Formula  Symmetry  System  Method  Remark  Result
unsupported (101) nanosheet comprising 6 cationic layers of t-Hf0.5Zr0.5O2 (P42/nmc)  -  indexed on a 3.6 × 3.6 × 5.2 Å cell, Hf and Zr in alternate planes, with 2 H2O taken up on each face, doped with 2 La for Hf and 1 O vacancy per 45 Å² cell, dopants in the outermost cation layer at the face with the higher vacuum level before doping  PBEsol on r²SCAN+rVV10 geometries  the same calculation in r2SCAN+rVV10 missed its lab check; includes a lasting rearrangement of the host; the doped film is only metastable with the dopants in the middle  segregation energy from the film's middle (negative if favorable) -0.513 eV per La
a-In-Ga-O (cation ratio In:Ga = 2:1)  -  O atom (bonded to 3 In at 2.08 to 2.18 Å), non-defective cell, melt-quench realization 7  DFT-r2SCAN  such values missed their lab check; a learned potential made the glass  quadrupole coupling C_Q of ¹⁷O 2.47 MHz; field-gradient asymmetry η 0.88
F on O's site in amorphous In-Ga-Zn oxide (In:Ga:Zn = 2:1:3)  -  at an O site originally bonded to Zn at 1.88 Å, Zn at 1.92 Å, In at 2.04 Å  HISS  a learned potential made the glass; not checked against measurements; one site in one model; one of its charges may have a lower form; includes a lasting rearrangement of the glass  transition level below conduction band (+1/-1) -0.54 eV
β-Si3N4(0001) with 6.0 NH2 and 6.0 NH per nm²  -  etch step (*N)2SiF2 + CHF3(g) → (*N)SiF3 + *N(CHF2) (CHF3 breaking the Si-N back bond; once the site has reacted with 1 HF; the site also has a dative bond to *NH2), 1.50 nm² cell  r²SCAN+rVV10  -  zero-point correction to the activation barrier (from the adsorbed state) -0.05 eV; zero-point correction to the transition-state energy (relative to the separated reactants) -0.03 eV; zero-point correction to the adsorption energy before reaction 0.02 eV; zero-point correction to the reaction energy (from the separated reactants to the product) 0.06 eV
Al4Sb3As  P-43m  Ge on Sb's site, an ordered alloy, with the pure elements as reservoirs  r²SCAN+rVV10 with HSE06 band edges  not checked against measurements  formation energy with Fermi level in mid gap 0.76 eV; most stable charge with Fermi level in mid gap -1 e
H-terminated diamond(100)-(2×1) with one H per dimer atom  -  etch step H2O2(g) → H2O (near the surface, with no covalent bond to it) + O (on a further C and a further H), with the surface's C-H parted (the first reaction of H2O2 near the C-C dimer bond of (*C)2(*CH)CH), cell area 1.01 nm²  rev-vdW-DF2//r²SCAN+rVV10  r2SCAN+rVV10 missed its lab check on barriers; another bond may react more easily; its electronic state is in doubt  activation barrier (from the adsorbed state) 1.22 eV; transition-state energy (relative to the separated reactants) 1.07 eV; reverse barrier 4.04 eV; overall barrier (largest rise from any state to a later one) 1.22 eV
α-Al2O3  R-3c  S on O's site, charge +4, S relaxed off the site, like an interstitial beside a vacancy, no free-carrier scattering, 1e20 defects/cm³  r²SCAN + T-matrix and Boltzmann transport  this method missed its lab check on dopants that give free carriers; the defect's scattering is probably a little low  mean phonon-defect scattering rate from the force-constant change alone (2 THz) 4.1 ns⁻¹; mean phonon-defect scattering rate from the force-constant change alone (3 THz) 24 ns⁻¹; mean phonon-defect scattering rate from the force-constant change alone (4 THz) 160 ns⁻¹; mean phonon-defect scattering rate from the force-constant change alone (6 THz) 310 ns⁻¹; mean phonon-defect scattering rate from the force-constant change alone (8 THz) 310 ns⁻¹; mean phonon-defect scattering rate from the force-constant change alone (12 THz) 290 ns⁻¹
monoclinic HfO2  #14  vacancy–scandium complex (Va_{O}–Sc_{Hf}), lowest-energy structure taken separately for each charge  DFT-HSE06  the supercell may bias an open shell's anisotropy; not checked against measurements  slope of the formation energy with tensile biaxial strain in the (001) plane (charge 0) 23 meV/%; slope of the formation energy with tensile strain under uniaxial stress along [100] (charge 0) -2 meV/%